At the DFT-r2SCAN level, an In atom (with a share of the trapped electrons; neighbours O at 2.12, 2.18 and 2.30 Å; nearest metal Ga at 3.04 Å; 1.62 Å from the defect) at an O vacancy (charge 0; the missing O was bonded to 3 In and 1 Ga; nearest metals In at 1.6 Å, In at 2.2 Å, In at 2.5 Å, Ga at 2.6 Å and Zn at 3.4 Å) in amorphous InGaZnO4 of low density (4.75 g/cm³) (remark: such values missed their lab check, which had only other elements; a learned potential made the glass) shows a quadrupole coupling constant C_Q of ¹¹⁵In of -381 MHz and a quadrupolar asymmetry parameter ηQ of 0.76.
According to optB88-vdW//r²SCAN+rVV10, an inhibitor layer of (diethylamino)trimethylsilane (bound by SiMe3(NEt2) + H* → SiC3H9* + C4H11N) on model SiOCH: methylated a-SiO2, 2.8 Si-CH3 nm⁻², 1.4 OH nm⁻² (1.45 nm² periodic slab model) (remark: r2SCAN+rVV10 missed its lab check on layers' densities and losses; another form might fill its gaps; one patch of a glass that a learned potential made; the slab may have a lower form) has an incremental reaction energy per molecule from 0 to 0.7 molecules per nm² of -1.11 eV and an incremental reaction energy per molecule from 0.7 to 1.4 molecules per nm² of 0.12 eV.
At the RPBE//rev-vdW-DF2 level, RuF adsorbed on Ru(0001) already carrying 5.9 N adatoms per square nanometre (periodic surface cell of 1.02 square nanometres) (remark: the same calculation in rev-vdW-DF2 missed its lab check on clean surfaces) shows a formation energy referenced to solid Ru and gas-phase HF and H2 of 0.86 eV and a change in adsorption energy relative to the clean surface (positive = weaker binding) of 0.59 eV.
According to HSE06-D3(BJ)//r²SCAN+rVV10, the reaction Hf(CH3COO)* + 3 F* → Hf vacancy + HfF3(CH3COO)(g) at a top Hf atom (originally bonded to already come out onto the surface, 6.3 Å from its site, and has 6 F) on fluorinated monoclinic HfO2(-111), with 18.3 F per nm² (in a rebuilt form of the surface, 1.31 nm² cell) (remark: not checked against measurements; a state may be metastable; the surface has many rebuilt forms, and lower ones may exist; the surface is metastable, as it has a lower form) has an E_des(etch product) of 3.04 eV.